| crystal | symmetry | system | method | remark | result |
|---|---|---|---|---|---|
| CaCu6O8 | Fm-3m | neutral H_i, simulation box of 30 atoms | DFT (r2SCAN) | - | density of states within about 0.4 eV of the Fermi level 0.416 states/eV per atom |
| WSnS4 | Pmmn | - | DFT (LDA) | doubtful: it relaxed to a cell whose proportions differ from the given one's by over 8% | volume 19.7 Å³/atom |
| K2ThAu2Te4 | C2/m | (010) surface, 9.1 Å film | MS-B86bl | - | ionization energy 4.25 eV |
| MgYCu | P-62m | Lu_Y, dopant: Lu, 5.56% | optB88-vdW | - | density of states within about 0.4 eV of the Fermi level 0.830 states/eV per atom |
| Ag4Cl2IBr | I-4 | - | PBEsol+D3(BJ) | doubtful: it relaxed to a cell whose proportions differ from the given one's by over 8% | energy of formation -0.37 eV/atom |
| Ni5AuCu2In4 | P3m1 | Zn substituting for Cu (next to 3 Au, 5 In and 6 Ni), 1 in 6 | DFT (r2SCAN) | - | lattice constant a 4.248 Å; lattice constant c 11.34 Å; mean distance from the doped site to its 14 nearest neighbours 2.903 Å; change in volume per atom 1.302 % |
| double perovskite Ba2MgMoO6 | - | Sb_Mg, sublattice concentration 1/4 | DFT (PBEsol) | doubtful: the moment doesn't fit the electron count, so bands are partly filled on this k-mesh | net spin moment of the cell 2.484 μB; largest spin moment on one atom 0.575 μB |
| Hf2Au3 | P4/nmm | (001) surface, 14.9 Å film | DFT (PBEsol) | - | density of states within about 0.2 eV of the Fermi level 1.089 states/eV per atom |